First-principles data

At the LAK on r²SCAN geometries level, a Zn atom (bonded to 4 O; 3.88 Å from the defect) at an O vacancy (charge +2; the missing O was bonded to 2 In and 1 Ga; nearest metals Ga at 1.9 Å, In at 2.4 Å, In at 2.6 Å, Ga at 3.5 Å and Ga at 3.5 Å) in a-InGaZnO4 (cooling rate 270 K/ps) (remark: such values missed their lab check; a learned potential made the glass) shows a quadrupole coupling C_Q of ⁶⁷Zn of -12.8 MHz.